alpha-quartz silica in P3221, Mg–P complex (Mg_Si–P_Si), ground-state configuration in each charge state / HSE06 hybrid DFT (remark: the supercell may bias an open shell's anisotropy; not checked against measurements) / ΔEf (q = 0) at a hydrostatic volume change ΔV/V0 = -1.5% 26 meV / ΔEf (q = 0) at a hydrostatic volume change ΔV/V0 = +1.5% -25 meV / formation energy at -2% (001) biaxial strain relative to the unstrained crystal, q = 0 72 meV / formation energy at +2% (001) biaxial strain relative to the unstrained crystal, q = 0 -74 meV / E_form(ε = -1%) − E_form(ε = 0), uniaxial σ ∥ [100], q = 0, lowest-energy orientation -24 meV / E_form(ε = +1%) − E_form(ε = 0), uniaxial σ ∥ [100], q = 0, lowest-energy orientation -48 meV
otherwise H-terminated AlN(0001), reaction In(CH3)3(g) + NH2* → NH(In(CH3)2)* + CH4(g) (exchange with a surface group; the two bonds swap partners) at a surface Al atom, three out of four top-layer atoms carry H, as does an Al next to the site, 1.00 nm² simulation cell / transition-state theory on RPBE//r²SCAN+rVV10 (remark: not checked against measurements; a lower path may exist; other bonds change too; the surface rearranged as it relaxed) / decadic logarithm of the rate per available site in 1/s, from the gas phase over the barrier, at 1 Torr and 1100 °C -4.1 / decadic logarithm of the rate per available site in 1/s, from the gas phase over the barrier, at 1 Torr and 1350 °C -3.3 / decadic logarithm of the rate per available site in 1/s, from the gas phase over the barrier, at 1 Torr and 1600 °C -2.7
*CHC(O)O + *O → *CC(O)O + *OH on Ir(100) / harmonic transition-state theory on rev-vdW-DF2 (remark: this method missed its lab check on barriers) / log10 k_fwd (s⁻¹ per site, unit coverages) at 200 °C 6.4 / log10 k_fwd (s⁻¹ per site, unit coverages) at 300 °C 7.6 / log10 k_fwd (s⁻¹ per site, unit coverages) at 400 °C 8.4 / 300 °C reverse rate constant per site at unit coverages, log10(k/s⁻¹) 8.8
Ti3AlC–monoclinic HfO2–Ti3AlC junction with all three layers (001)-oriented, O atom (bonded to 1 Al at 1.86 Å and 2 Hf at 2.03 to 2.08 Å; 3.1 Å from the defect's centre; 2.0 Å into the monoclinic HfO2(001) from the electrode's outer plane) at Si on Ti's site (in the electrode's outer plane) in a stack / LAK ΔSCF on r²SCAN geometries (remark: atoms' shifts narrowly missed their lab check; one small model of the interface; atoms move off their sites; the stack's own moments are left out; the shift's zero is unsure by a few tenths of an eV) / O 1s CLS vs. the average BE 3–5.5 Å from the metal in defect-free m-HfO2(001) -0.69 eV
single O adatom on bare CoSi2(111), ending in a Si-Co-Si trilayer / r²SCAN+rVV10 (remark: this method missed its lab check on barriers) / Ed (hopping, easiest direction) 0.542 eV
an O vacancy near the interface of amorphous La2O3 on amorphous HfO2, 4.9 Å into the amorphous La2O3 from interface 1, at a site bonded to 4 La, Fermi level at the VBM of amorphous La2O3, against O2 molecules / HISS (remark: one site in one model; the defect moves or rebonds away from this site; not converged with the cell's size; a lower structure may be missing; not checked against measurements) / formation energy of the +2 charge state -2.53 eV
α-Al2O3 in R-3c, Ga on Al's site next to interstitial Cu, charge 0, spin 1/2, about C3 symmetry, nucleus: O with 3 Al at 1.80 to 1.90 Å and 1 Cu at 2.16 Å, 2.31 Å from the atom with the most spin, mean of 3 alike / HSE06 hybrid DFT (remark: this charge is never the stable one) / local p-channel spin population (PAW-sphere projection) 0.082 electrons
reaction Mo(C6H6)2* → Mo(cyclo[CCHCHCHCHCH])(C6H6)* + H* on Mo(321) precovered with 10.8 O per nm², 1.67 nm² surface supercell / harmonic transition-state theory on rev-vdW-DF2 (remark: this method missed its lab check on clean surfaces' barriers; includes a transfer of charge that depends on the cell, and is probably overstated; an adsorbed state may be short-lived; it may split as it lands; may be too fast, as any rise to the separated fragments isn't counted) / base-10 logarithm of the forward reaction rate constant in s⁻¹ at 200 °C 5.6 / base-10 logarithm of the forward reaction rate constant in s⁻¹ at 300 °C 6.8 / base-10 logarithm of the forward reaction rate constant in s⁻¹ at 400 °C 7.6
fluorinated anatase TiO2(101), with 5.2 terminal F and 5.2 bridging F per nm², after adsorbing 1.7 HF per nm², removal of one surface atom as H2O(g), surface unit cell of 1.16 nm² / HSE06//r²SCAN+rVV10 (remark: not checked against measurements; a rebuilt layer, which a real surface needn't reach; an upper bound) / E_removal (easiest site found, any ligands from the surface) 0.75 eV
an extra Ir atom in amorphous La2Si2O7, charge +3, Fermi level at mid-gap, mean over cells' lowest sites / PBEsol on r²SCAN geometries (remark: not checked against measurements; a learned potential made the glass) / solution energy relative to bulk Ir 4.65 eV / formation energy with μ_Ir set to the energy of an isolated Ir atom -3.73 eV
reaction of SiH2I2 with CH3SH to form SiH2ISCH3 and HI in the gas phase / r²SCAN-D4//ωB97X-D3(BJ) / molar reaction enthalpy ΔrH at T = 298 K 12.4 kJ/mol
orthorhombic MgZnO2 (Pmc2₁) doped with Ce at 3.12% of the Zn sites, i.e. 6.6×10²⁰ Ce per cm³, periodically doped ordered alloy, neutral impurities, r2SCAN cell parameters from before doping, excluding SOC / TASK on r²SCAN geometries (remark: not checked against measurements) / mean energy of the second-lowest majority-spin Ce f level in the conduction band (above the valence band edge) 4.55 eV / bottom of the second-lowest majority-spin Ce f level in the conduction band (above the valence band edge) 4.41 eV / top of the second-lowest majority-spin Ce f level in the conduction band (above the valence band edge) 4.59 eV / filling of the second-lowest majority-spin Ce f level in the conduction band 3.0 % / share on Ce of the second-lowest majority-spin Ce f level in the conduction band 60 %
H-Ge(111) surface with each top Ge atom singly terminated, etch step (*Ge)SiH2F + HF(g) → *GeH + SiH2F2(g) (HF breaking the last Si-Ge back bond), 1.25 nm² supercell / HSE06-D3(BJ)//r²SCAN+rVV10 with a CCSD(T) cluster correction (remark: r2SCAN+rVV10 missed its lab check on barriers) / ΔE‡ relative to the adsorbed reactants 1.71 eV / energy of the transition state with respect to the infinitely separated reactants 1.44 eV / reverse activation energy relative to the adsorbed products 2.73 eV
c-silicon, Ge–S complex (Ge_Si–S_Si), overall spin moment 1 μB when the defect charge is +1, 0 μB when it is 0 / HSE06 hybrid DFT / ΔQ (+1/0) 0.92 amu^½ Å / ΔR_max between charge states +1 and 0 0.10 Å
beta-silicon carbide, C-site Cr (Cr_C), net charge +2, 2 unpaired e⁻, Cr relaxes off-site to a V-Cr_i-like complex, no scattering by free electrons or holes / PBEsol (partly with r²SCAN force constants) + T-matrix and Boltzmann transport (remark: the same calculation in r2SCAN missed its lab check on dopants that give free carriers; the defect's scattering is probably a little low; leaves out scattering by the defect's spin or reorientation; may not be converged in the phonon mesh; from a small supercell, whose images affect the defect strongly; the force constants are rough; sensitive to a small gap between the defect's levels) / n_defect for a 10% reduction in κL at 300 K 1.4e+18 cm⁻³ / n_defect for a 50% reduction in κL at 300 K 2.1e+19 cm⁻³
amorphous Ga-Zn-O with Ga:Zn = 1:1, O atom (neighbours Ga at 1.85 Å (which has 4 O), Ga at 1.86 Å (5 O), Zn at 2.00 Å (4 O); 1.65 Å from the defect) at an O vacancy (charge +2; the missing O was bonded to 2 Ga and 1 Zn; nearest metals Zn at 1.8 Å, Ga at 2.0 Å, Ga at 2.4 Å, Ga at 3.0 Å and Zn at 3.2 Å) / HSE06 on r²SCAN geometries (remark: such values missed their lab check; a learned potential made the glass) / ¹⁷O quadrupole coupling constant (C_Q) 6.15 MHz / EFG tensor asymmetry 0.61
amorphous InGaZnO4 surface model (OH coverage = 6.9 nm⁻²), band of the bend of OH bonded to Ga and In (mixed with the bend of NH bonded to C and Si; the lower in wavenumber of 2 such; one mode per cell) at the reacting site before the step O-SiH2(NHtBu)* + H2O → O-SiH2(OH)* + tBuNH2 (earlier: SiH2(NHtBu)2 binds at O-H and loses NHtBu as tBuNH2), 1.2 nm² supercell / r²SCAN+rVV10 (remark: one small patch, and a learned potential made the glass) / relative contribution of the named vibration to the band 48 %
one H substituting for O in amorphous In-Ga-Sn oxide (In:Ga:Sn = 1:1:1), averaged over sites / HSE06 (relaxed in HSE06) (remark: a learned potential made the glass; not checked against measurements; leaves out levels buried in the valence band, so may be too shallow; some of its traps are shallow in r2SCAN, and may ionise in a larger cell) / occupied defect-state KS energy minus CBM energy, charge -1 -0.97 eV
amorphous InGaZnO_x (In/Ga/Zn molar ratio 4/1/1), O atom (bonded to 1 In and 2 Zn; 3.76 Å from the defect) at an O vacancy holding one H (charge +1; as H on metal; the missing O was bonded to 3 In and 1 Zn; nearest metals In at 2.2 Å, In at 2.3 Å, Zn at 2.5 Å, In at 2.6 Å and Ga at 3.3 Å) / r2SCAN meta-GGA (remark: not checked against measurements; a learned potential made the glass; without the cell's charged background, about 0.2 eV higher per unit of positive charge; with the core hole its sign may differ) / initial-state contribution to the O 1s binding energy shift from the average over O atoms in the defect-free film -0.46 eV / ΔEB(O 1s, initial state) with respect to the same site in the defect-free cell 0.28 eV
β-gallium oxide, P interstitial (P_i), q = +5, defect density 1×10²⁰ cm⁻³, without phonon-carrier scattering, orientational average / r²SCAN + T-matrix and Boltzmann transport (remark: this method missed its lab check on dopants that give free carriers; the defect's scattering is probably a little low; rough, as a distortion around the defect is nearly unstable) / lattice thermal conductivity κL at 200 K 10.8 W m-1 K-1 / lattice thermal conductivity κL at 400 K 7.08 W m-1 K-1 / lattice thermal conductivity κL at 600 K 5.44 W m-1 K-1
LaF3(0001) slab, ligand transfer F* + Al(CH3)3 → CH3* + AlF(CH3)2, which hands CH3 to a top La atom (originally bonded to 9 F; already with 2 CH3 in place of as many F), surface unit cell of 1.33 nm² / HSE06-D3(BJ)//r²SCAN+rVV10 (remark: not checked against measurements) / adsorption energy of the unreacted molecule (negative = exothermic) -1.64 eV / energy of reaction from the isolated reactants to the adsorbed products, without desorption -0.38 eV
W substituting for Sc at the coincidence interface of Al3Sc(111) with Ti(0001), one solute atom per 0.87 nm², matched at 1:4 surface cells, rotated by 0°, Ti strained by -1.6% and -1.6% / r2SCAN meta-GGA (remark: not checked against measurements; an idealized interface, with no sites tried inside the Ti; the conductor would break within itself first) / fracture-surface segregation energy of a substitutional solute relative to bulk Al3Sc, solute on the Al3Sc side (negative if bound) -1.12 eV
niobium in Im-3m, free-standing (110) slab, 0.7 nm thick,, thickness: 3 atomic layers, adsorbate: F (ordered, top side only), coverage: 6.4 atoms/nm² / RPBE on rescaled r²SCAN geometries (remark: this method missed its lab check on elements' work functions) / (Φ_top + Φ_bottom)/2 4.27 eV
missing O atom with H added, near the boundary of amorphous ZrO2 on amorphous Al2O3, depth in a-ZrO2 = 5.4 Å, relative to interface 1 / TASK (remark: one site in one model; shallow levels aren't counted; the passivant doesn't stay bonded at the defect; includes a wider rearrangement of the stack; its depth differs with its charge) / stable charge state at the a-ZrO2 VBM 3 e / defect charge state with the Fermi level at the conduction band edge of amorphous ZrO2 -1 e